Task: estimate the PBEsol0 result for HfSn3S8 (Cm, monoclinic).
Answer: theoretical width of the largest electronic gap close to EF 1.772 eV and theoretical highest occupied to lowest unoccupied eigenvalue gap 1.772 eV